Hartree-Fock gives scheelite-type barium tungstate in I4_1/a, #88 (input structure in space group C2/c) (remark: doubtful: it includes the strain energy of another functional's geometry) an E − E(I41/a) of -0.190 meV per atom.
N12-SX predicts that yttrium niobate (YNbO4) in I4_1/amd, #141 (remark: doubtful: it includes the strain energy of another functional's geometry) has an E − E(I41/a) of 96.00 meV per atom.
r2SCAN+rVV10 predicts that PbWO4 in Cmcm (remark: doubtful: it includes the strain energy of another functional's geometry) has an E − E(I41/a) of 37.93 meV per atom.
LAK gives CaWO4 in I41/amd (remark: doubtful: it includes the strain energy of another functional's geometry) an E − E(I41/a) of 59.75 meV per atom.